At the r2SCAN + SOC level, CsCl-type quicklime shows a valence spin splitting of 0.00 meV, a valence spin splitting coefficient α of 0.00 eV Å, a conduction spin splitting of 0.00 meV and a conduction spin splitting coefficient α of 0.00 eV Å. According to DFT-r2SCAN, orthorhombic Al$_3$IrY$_4$ (Pmm2, #25) has a hydrostatic bulk modulus of 67.4 GPa. According to DFT-r2SCAN, triclinic GaZn$_3$AgS$_5$ (P1, #1) has an electrons per atom (filled shells, Ag 4d) of 9.8, a band centre from the valence band top (filled shells, Ag 4d) of -2.59 eV, an electrons per atom (filled shells, Zn 3d) of 10, a band centre from the valence band top (filled shells, Zn 3d) of -6.40 eV, an electrons per atom (filled shells, Ga 4s) of 1.0 and a band centre from the valence band top (filled shells, Ga 4s) of -8.24 eV. At the r2SCAN+rVV10 level, monoclinic HgGeSe (P2$_1$/m, #11) shows a resistivity times mean free path along worst axis of 92.8 ×10⁻¹⁶ Ω m². At the DFT-r2SCAN level, monoclinic Zn$_2$Ag$_5$Sr$_5$ (C2/m, #12) shows a mean Bader charge (Sr) of 1.32 e, a mean Bader charge (Ag) of -1.13 e and a mean Bader charge (Zn) of -0.48 e. At the DFT-r2SCAN level, orthorhombic Pt$_3$PdV$_2$ (Pmm2, #25) shows a bulk modulus of 223 GPa. According to DFT-r2SCAN, tetragonal BiInMg$_6$ (P4/mmm, #123) has a states at Fermi level with spin-orbit coupling of 0.39 per eV per atom. At the DFT-r2SCAN level, Rb3AcBi2O6 (P-3m1) shows a mean Bader charge (Rb) of 0.83 e, a mean Bader charge (Bi) of 1.56 e, a mean Bader charge (Ac) of 2.30 e and a mean Bader charge (O) of -1.32 e. At the DFT-r2SCAN level, RhAu2Zn6 (C2/m) shows a field gradient Vzz (Rh) of -3.68 ×10²¹ V/m² and a field gradient's asymmetry (Rh) of 0.14. At the DFT-HSE06 level, RbRh(PO4)2 (C2/m) shows a sizes of the largest moments within atomic spheres (Rh) of 0.85 μB and a sizes of the largest moments within atomic spheres (O) of 0.10 μB. At the DFT-r2SCAN level, monoclinic Y$_6$P$_3$TeS$_2$ (C2/m, #12) shows a reflectance (450 nm) of 25 %, a reflectance (550 nm) of 18 %, a reflectance (633 nm) of 9 % and a reflectance (650 nm) of 9 %. At the DFT-r2SCAN level, monoclinic EuCrO$_5$H (P2$_1$/c, #14) shows a magnetisation of 0.70 T. According to r2SCAN+rVV10, C10H8Br2Cl2CuN2 (P21/c) has a quadrupole coupling size (Cu) of 47.0 MHz, a highest NQR line (Cu) of 23.5 MHz, a field gradient Vzz (Br) of 77.3 ×10²¹ V/m², a field gradient's asymmetry (Br) of 0.07, a quadrupole coupling size (Br) of 577 MHz and a highest NQR line (Br) of 289 MHz. According to DFT-r2SCAN, monoclinic Zn$_3$Mg$_9$Y (C2/m, #12) has an interband ε2 (0.5 eV) of 105, an interband ε2 (0.75 eV) of 71, an interband ε2 (1 eV) of 58, an interband ε2 (1.25 eV) of 53, an interband ε2 (1.5 eV) of 44 and an interband ε2 (2 eV) of 24. According to DFT-r2SCAN, Hf2CoRh (P4/mmm) has a states at the Fermi level of 0.60 per eV per atom. According to DFT-r2SCAN, La3Ni2Au4 (C2/m) has a permittivity at 633 nm (ε1) of -2.6 and a permittivity at 633 nm (ε2) of 15.